Formula; Symmetry; Functional; Remark; DOS near E_F (about ±0.4 eV) [states/eV per atom]
Pt3IrSb8; R-3, No. 148; LDA; doubtful; 0.413